Calculated properties

InGaZnO4 (amorphous), O atom (bonded to 1 In, 1 Ga and 2 Zn; 2.80 Å from the defect) at an O vacancy holding one H (charge -1; as H on metal; the missing O was bonded to 2 In and 1 Zn; nearest metals In at 2.0 Å, In at 2.1 Å, Zn at 2.4 Å, Ga at 2.8 Å and Ga at 2.9 Å) | LAK on r²SCAN geometries (remark: such values missed their lab check; a learned potential made the glass; metals trap two of the electrons, and in HSE06 such forms are almost never as stable as charge +1) | ¹⁷O QCC (C_Q): 2.53 MHz